First-principles data

C-type O3Y2, Y vacancy (V_Y), charge +1, spin 1, on the Y site with 6 O at a mean 2.28 Å, about C1 symmetry, nucleus: Y with 6 O at 2.17 to 2.40 Å, 2.4 Å from the atom with the most spin by HSE (remark: the state is in doubt; the isotropic part lacks core polarization) => smallest-magnitude principal value of the ⁸⁹Y hyperfine tensor 1.24 MHz, ⁸⁹Y hyperfine A-tensor eigenvalue of second-largest magnitude 2.05 MHz, ⁸⁹Y HFC principal value (largest in magnitude) 2.20 MHz